DFT results

Q: What does r2SCAN+rVV10 give for cubic rocksalt (B1) GaN with lithium and phosphorus substituting 4.17% and 4.17% of the cations, respectively (stress-free, one quasi-random Ga44Li2P2N48 cell)?
A: The volume per cation site is 18.68 Å³.

Q: What does RPBE//rev-vdW-DF2 give for CH3OH(ads) → CH3O(ads) + H(ads) on Mo(321) at a (CH3)3CN precoverage of 3.0 nm⁻² (1.67 nm² cell) (remark: the layer has a lower arrangement that the search missed; the search may have missed a lower arrangement of the layer; the clean surface's cell may differ in width)?
A: The energy of the transition state less that on the clean surface, both relative to the gas is 0.46 eV.

Q: What does rev-vdW-DF2 give for CoF2* → CoF* + F* on Co/Si-terminated CoSi2(110)?
A: The Co-F distance in the transition state (breaking bond) is 2.33 Å, the magnitude of the transition state's imaginary frequency (rigid slab) is 219 cm-1, the net Bader charge on the adsorbate in the transition state is -0.89 e and the zero-point correction to the forward barrier is -0.02 eV.

Task: estimate the r2SCAN on HSE06 geometries result for Al on B's site next to N on B's site in h-BN (P63/mmc) (at the measured lattice, charge -1, spin 1/2, about C1 symmetry, nucleus: N with 2 B at 1.41 to 1.42 Å and 1 Al at 1.80 Å, 3.6 Å from the atom with the most spin) (remark: this charge is never the stable one; a lower, rearranged state exists).
Answer: quadrupole coupling eQVzz/h of ¹⁴N -1.81 MHz and net spin on the atom (in its Voronoi cell) 0.008 electrons

Task: estimate the RPBE on r2SCAN geometries result for vanadium diffusion via vacancies in hexagonal titanium silicocarbide (P63/mmc, #194) (on Si's site, paired with a vacancy of Si) (remark: the same calculation in r2SCAN missed its lab check; diffusion in real samples may be far faster).
Answer: activation energy of diffusion with equilibrium vacancies (against bulk Si) 2.93 eV

Task: estimate the r2SCAN+rVV10 result for one Cd atom on free-standing monolayer InSe with one Se vacancy in the upper face (remark: this method missed its lab check).
Answer: energy relative to the free atom (at the transition state for passing through) 0.90 eV, energy relative to bulk Cd (at the transition state for passing through) 2.23 eV and energy relative to an adatom on the pristine sheet (at the transition state for passing through) 1.09 eV

Q: What does transition-state theory on RPBE with r2SCAN+rVV10's prefactor give for an isolated S atom on pristine Pnma-NiSi(010) (b < a, c) (remark: the same calculation in r2SCAN+rVV10 missed its lab check on barriers; probably depends on the cell's size; the thin slab distorts; the surface is metastable, as it has a lower form)?
A: The rate per path of hopping in the easiest direction (25 °C) is 14000 s⁻¹, the rate per path of hopping in the easiest direction (100 °C) is 760000 s⁻¹, the rate per path of hopping in the easiest direction (250 °C) is 7.3e+07 s⁻¹ and the rate per path of hopping in the easiest direction (400 °C) is 9.2e+08 s⁻¹.

Task: estimate the harmonic transition-state theory on RPBE//rev-vdW-DF2 result for the reaction Ru(Me-amd)2(CO)2* → Ru(Me-amd)(CO)2* + Me-amd* on Al-terminated RuAl(100) precovered with 22.3 Ru per nm² (1.61 nm² cell, Me-amd: N,N'-dimethylacetamidinate) (remark: an adsorbed state may be short-lived; the surface itself rearranges; the layer rearranges into a higher form than its reference, and a lower one may exist; the search may have missed a lower arrangement of the layer; no saddle, as the path falls straight to the products; may be too fast, as any rise to the separated fragments isn't counted).
Answer: log10 of the forward rate constant in s⁻¹ (200 °C) 13.0, log10 of the forward rate constant in s⁻¹ (300 °C) 13.1 and log10 of the forward rate constant in s⁻¹ (400 °C) 13.1

Task: estimate the r2SCAN+rVV10 result for a surface Hf atom (bonded to 4 O, and to 2 F of the adsorbate; 0.8 Å below the adsorbate-free surface's top heavy atom) beside reacted BF3 (split into BF2 (on Hf and O) and F (on Hf)) on clean monoclinic HfO2(001) surface (coverage 0.95 per nm²) (remark: the surface is metastable, as it has a lower form; other products may be lower).
Answer: shortest bond length Hf-O 1.91 Å, longest bond length Hf-O 2.18 Å, shortest bond length Hf-F (to the adsorbate) 2.06 Å and longest bond length Hf-F (to the adsorbate) 2.12 Å

Task: estimate the r2SCAN meta-GGA result for a Zn atom (bonded to 4 O; 3.81 Å from the defect) at an O vacancy holding one H (charge +1; as H on metal; the missing O was bonded to 3 Ga; nearest metals Ga at 1.9 Å, Ga at 2.4 Å, Ga at 2.8 Å, Zn at 2.9 Å and Zn at 3.4 Å) in amorphous gallium zinc oxide with an atomic Ga:Zn ratio of 1:1 (remark: such values missed their lab check; a learned potential made the glass).
Answer: quadrupole coupling C_Q of ⁶⁷Zn -30.0 MHz and field-gradient asymmetry η 0.84

Task: estimate the HSE06 hybrid DFT result for the nitrogen vacancy with added hydrogen near the interface of pseudomorphic Al0.25Ga0.75N on GaN(0001) (1.6 Å into the Al0.25Ga0.75N from interface 2, the N face, (000-1), of GaN against Al0.25Ga0.75N) (remark: one site in one model; the passivant doesn't stay bonded at the defect).
Answer: net spin moment (charge state +2) 0.00 μB and intrinsic atomic orbital (IAO) charge of the H atom (charge state +2) -0.20 e

Task: estimate the transition-state theory on r2SCAN+rVV10 with PBEsol's prefactor result for a single Pd adatom at a B step (with a triangular microfacet) of Ru(0001) (remark: this method missed its lab check on barriers; the program warned about an electronic state; the slab's magnetism may be an artefact; the prefactor is assumed, and may be tenfold off).
Answer: rate per path of descending the step by exchange (25 °C) 1.1e-05 s⁻¹, rate per path of descending the step by exchange (100 °C) 0.033 s⁻¹, rate per path of descending the step by exchange (250 °C) 300 s⁻¹ and rate per path of descending the step by exchange (400 °C) 46000 s⁻¹